compound, system, functional, length of the new Cl-Zr bond in the product [Å]
β-ZrF₄ (1̄11) surface, "ligand transfer F* + TiCl4 → Cl* + TiFCl3, which hands Cl to a top Zr atom (originally bonded to 6 F), 1.80 nm² cell", r2SCAN+rVV10, 2.33